the gas-phase dissociative ionization e⁻ + Co(CF3)(CO)3 → Co(CF3)(CO)2⁺ + CO + 2 e⁻
functional: B2GP-PLYP-D3(BJ)//ωB97X-D3(BJ)
remark: not checked against measurements; a ground state's spin is unsure
thermodynamic threshold energy at 0 K: 10.14 eV

the gas-phase dissociative ionization e⁻ + GaMe3(SMe2) → GaMe3⁺ + Me2S + 2 e⁻
functional: CCSD(T)//ωB97X-D3(BJ)
remark: not checked against measurements
thermodynamic threshold energy at 0 K: 9.25 eV